Simulation summary

compound & symmetry & case & method & remark & CBM effective mass [m_e] \\
\hline
monoclinic Cd6SSe2Te3 & No. 8 & - & DFT (PBE) & doubtful: the gap is so narrow that the bands may be inverted & 0.05 \\
rhombohedral Ga5ScN6 & No. 146 & on the lattice of Ga5AlN6 & DFT (PBEsol) & - & 0.23 \\
trigonal Al2CS & No. 156 & -2.4% biaxial strain in the (11-20) plane, other dimensions held & PBEsol+D3 & - & 0.35 \\
trigonal Cd4SeTe3 & No. 156 & - & DFT (PBE) & - & 0.06 \\